Li2RhPtGa4 [R-3m, no. 166], V_Li^0, 32-atom cell
functional: PBE
average displacement of first-nearest-neighbor atoms away from the defect site: -0.117 Å
maximum host-atom displacement: 0.164 Å

Pt3Te5Se [R3], neutral Te vacancy (site 2 of 3), 36-atom cell
functional: PBE
average displacement of first-nearest-neighbor atoms away from the defect site: 0.066 Å
maximum host-atom displacement: 0.107 Å

In2PAs [P3m1, no. 156], V_P^0, 36-atom cell
functional: PBEsol
average displacement of first-nearest-neighbor atoms away from the defect site: -0.253 Å
maximum host-atom displacement: 0.753 Å

Al7GaP4As4 [Pmm2, no. 25], As_P^0 (next to 4 Al), 32-atom cell
functional: PBE
average displacement of first-nearest-neighbor atoms away from the defect site: 0.067 Å
maximum host-atom displacement: 0.068 Å

Al2Cu [P-3m1, no. 164], Cu_Al^0, 27-atom cell
functional: PBE
average displacement of first-nearest-neighbor atoms away from the defect site: -0.031 Å
maximum host-atom displacement: 0.041 Å

Au2PbP2 [Cmcm], neutral Au vacancy (2-fold site), 30-atom cell
functional: PBEsol
average displacement of first-nearest-neighbor atoms away from the defect site: -0.200 Å
maximum host-atom displacement: 0.211 Å

Sn4Si3GeO16 [Imm2, no. 44], V_O^0 (site 5 of 8), 24-atom cell
functional: PBE
average displacement of first-nearest-neighbor atoms away from the defect site: -0.151 Å
maximum host-atom displacement: 0.581 Å

ZrSiC2 [P3m1, no. 156], V_C^0 (next to 4 Zr), 32-atom cell
functional: r2SCAN
average displacement of first-nearest-neighbor atoms away from the defect site: -0.064 Å
maximum host-atom displacement: 0.086 Å

PtZnGa2Al2 [R3m], neutral Pt-on-Ga antisite (4-fold site), 24-atom cell
functional: PBEsol
average displacement of first-nearest-neighbor atoms away from the defect site: 0.047 Å
maximum host-atom displacement: 0.156 Å

Ge5SnN8 [Pm, no. 6], V_N^0 (site 5 of 8), 28-atom cell
functional: PBE
average displacement of first-nearest-neighbor atoms away from the defect site: -0.117 Å
maximum host-atom displacement: 0.158 Å

CuCrO2 [C2/m, no. 12], Cr_Cu^0, 32-atom cell
functional: PBEsol
average displacement of first-nearest-neighbor atoms away from the defect site: 0.062 Å
maximum host-atom displacement: 0.071 Å

Ti3Se4 [P6_3/m, no. 176], V_Ti^0, 28-atom cell
functional: PBEsol
average displacement of first-nearest-neighbor atoms away from the defect site: -0.029 Å
maximum host-atom displacement: 0.086 Å

HfZrSi2O8 [I-4, no. 82], Hf_Si^0 (site 2 of 2), 24-atom cell
functional: PBE
average displacement of first-nearest-neighbor atoms away from the defect site: 0.271 Å
maximum host-atom displacement: 0.276 Å

SnPtSe4 [P-3m1, no. 164], Sn_Se^0 (next to 3 Sn), 24-atom cell
functional: PBE+D3(BJ)
average displacement of first-nearest-neighbor atoms away from the defect site: 0.027 Å
maximum host-atom displacement: 0.089 Å

NbW2CN2 [P-6m2, no. 187], W_Nb^0, 24-atom cell
functional: PBEsol
average displacement of first-nearest-neighbor atoms away from the defect site: -0.024 Å
maximum host-atom displacement: 0.025 Å

cubic perovskite BaSnO3, V_Ba^0, 40-atom cell
functional: PBE
average displacement of first-nearest-neighbor atoms away from the defect site: 0.120 Å
maximum host-atom displacement: 0.120 Å

SrSc2HfGe2 [I4mm], neutral Sc-on-Sr antisite, 30-atom cell
functional: PBE
average displacement of first-nearest-neighbor atoms away from the defect site: -0.221 Å
maximum host-atom displacement: 0.295 Å

A15 Mo3Ga [Pm-3n], neutral Ga-on-Mo antisite, 32-atom cell
functional: PBEsol
average displacement of first-nearest-neighbor atoms away from the defect site: 0.009 Å
maximum host-atom displacement: 0.031 Å

Sn5Ge11 [Pmm2, no. 25], V_Sn^0 (site 1 of 3), 32-atom cell
functional: PBEsol
average displacement of first-nearest-neighbor atoms away from the defect site: -0.496 Å
maximum host-atom displacement: 0.589 Å

W2Mo2SSe7 [P3m1, no. 156], V_Mo^0 (next to 3 S and 3 Se), 36-atom cell
functional: PBE+D3(BJ)
average displacement of first-nearest-neighbor atoms away from the defect site: 0.024 Å
maximum host-atom displacement: 0.168 Å

Hf2TiN3 [P-3m1, no. 164], V_Ti^0, 48-atom cell
functional: PBE
average displacement of first-nearest-neighbor atoms away from the defect site: 0.083 Å
maximum host-atom displacement: 0.111 Å

In5GaAs5Sb [P3m1, no. 156], V_In^0 (site 1 of 5), 48-atom cell
functional: PBEsol
average displacement of first-nearest-neighbor atoms away from the defect site: -0.343 Å
maximum host-atom displacement: 0.532 Å

Cd6Se5Te [P1, no. 1], V_Se^0 (site 3 of 5), 24-atom cell
functional: r2SCAN
average displacement of first-nearest-neighbor atoms away from the defect site: -0.207 Å
maximum host-atom displacement: 1.064 Å

TaPt3SSe7 [P3m1, no. 156], V_Pt^0 (site 3 of 3), 36-atom cell
functional: PBE+D3(BJ)
average displacement of first-nearest-neighbor atoms away from the defect site: -0.008 Å
maximum host-atom displacement: 0.139 Å